Calculated properties

r²SCAN gives ZrTe$_4$ [I4$_1$/a] a shear modulus of elasticity of 14 GPa and an E-modulus of 36 GPa. r²SCAN gives TlCa2Pb2Te5 [I4/mmm] a shear modulus of elasticity of 20 GPa and an E-modulus of 52 GPa. r2SCAN+rVV10 gives SrZr(BO$_3$)$_2$ [R-3] a shear modulus of elasticity of 49 GPa and an E-modulus of 129 GPa. r²SCAN gives YMoC$_2$ [Pnma] a shear modulus of elasticity of 111 GPa and an E-modulus of 283 GPa. r²SCAN gives BaYPd$_8$B$_2$ [P6/mmm] a shear modulus of elasticity of 52 GPa and an E-modulus of 138 GPa. r²SCAN gives MoCuGe$_{24}$Si$_{32}$P$_6$ [P1] a shear modulus of elasticity of 56 GPa and an E-modulus of 138 GPa. r2SCAN+rVV10 predicts that Zn2SnSiAs4 [I-4] has a shear modulus of elasticity of 41 GPa and an E-modulus of 103 GPa. r2SCAN+rVV10 predicts that Th$_3$AsTe$_3$ [P2$_1$/m] has a shear modulus of elasticity of 28 GPa and an E-modulus of 71 GPa. r2SCAN+rVV10 gives BaSrPrNbO6 [P21] a shear modulus of elasticity of 61 GPa and an E-modulus of 159 GPa. r²SCAN predicts that Zr$_7$In$_3$N$_2$ [Cmmm] has a shear modulus of elasticity of 54 GPa and an E-modulus of 141 GPa. r²SCAN predicts that B2 TiFe has a shear modulus of elasticity of 117 GPa and an E-modulus of 295 GPa. r2SCAN+rVV10 predicts that Hg3Zn2Se4S [Imm2] has a shear modulus of elasticity of 18 GPa and an E-modulus of 49 GPa. r²SCAN gives Sc2Mo3O12 [Pbcn] a shear modulus of elasticity of 24 GPa and an E-modulus of 57 GPa. r²SCAN gives TaGa3 [I4/mmm] a shear modulus of elasticity of 94 GPa and an E-modulus of 231 GPa. r²SCAN predicts that TiV2C2 [R-3m] has a shear modulus of elasticity of 140 GPa and an E-modulus of 351 GPa. r2SCAN+D4 predicts that CuAlP$_2$S$_6$ [P2$_1$/c] has a shear modulus of elasticity of 22 GPa and an E-modulus of 55 GPa. r2SCAN+rVV10 predicts that Y$_3$InS$_6$ [Cmc2$_1$] has a shear modulus of elasticity of 33 GPa and an E-modulus of 85 GPa. r²SCAN predicts that Sr$_{23}$CoNb$_4$O$_{32}$ [Cm] has a shear modulus of elasticity of 51 GPa and an E-modulus of 128 GPa. r²SCAN predicts that Sc$_3$Pt$_2$In$_3$ [Cmcm] has a shear modulus of elasticity of 25 GPa and an E-modulus of 70 GPa. r²SCAN predicts that ZnGa$_4$P$_4$S [R3m] has a shear modulus of elasticity of 53 GPa and an E-modulus of 132 GPa. r²SCAN predicts that GdBiSe$_3$ [Pnma] has a shear modulus of elasticity of 21 GPa and an E-modulus of 53 GPa. r2SCAN+rVV10 predicts that antiperovskite La$_3$SnC has a shear modulus of elasticity of 45 GPa and an E-modulus of 110 GPa. r²SCAN gives Nb$_2$SiC [P6$_3$/mmc] a shear modulus of elasticity of 118 GPa and an E-modulus of 299 GPa. r²SCAN gives Hf4BeN2 [Cmcm] a shear modulus of elasticity of 131 GPa and an E-modulus of 321 GPa. r2SCAN+rVV10 gives meisserite (Na$_5$UO$_2$(HSO$_4$)(SO$_4$)$_3$·H$_2$O) a shear modulus of elasticity of 21 GPa and an E-modulus of 55 GPa. r²SCAN predicts that Nb3GeN [Cmcm] has a shear modulus of elasticity of 101 GPa and an E-modulus of 263 GPa. r2SCAN+rVV10 gives Bi2InSe4 [R-3m] a shear modulus of elasticity of 13 GPa and an E-modulus of 34 GPa. r²SCAN gives Ca2PbSi3O9 [P-1] a shear modulus of elasticity of 40 GPa and an E-modulus of 102 GPa. r2SCAN+rVV10 gives ordered Hg$_{0.5}$Cd$_{0.5}$Se [P-4m2] a shear modulus of elasticity of 13 GPa and an E-modulus of 37 GPa. r²SCAN gives Mn$_3$Al$_9$Sn [P6$_3$/mmc] a shear modulus of elasticity of 47 GPa and an E-modulus of 121 GPa. r2SCAN+rVV10 predicts that Ga$_4$SnSb$_2$Te [I-42m] has a shear modulus of elasticity of 30 GPa and an E-modulus of 76 GPa. r²SCAN predicts that Ru$_{63}$Zn [Fmm2] has a shear modulus of elasticity of 201 GPa and an E-modulus of 503 GPa.